- one adsorbed Sb atom on an Ni(111) substrate: RPBE minimum adatom–Ni distance in the ground-state adsorption geometry 2.49 Å, height h at the preferred adsorption site, above the top atom of the clean surface 2.01 Å, Bader charge at the lowest-energy site 0.24 e, abs(m_s) of the adatom from Hirshfeld partitioning, lowest-energy adsorption site 0.01 Bohr magnetons, E_hcp − E_fcc 0.011 eV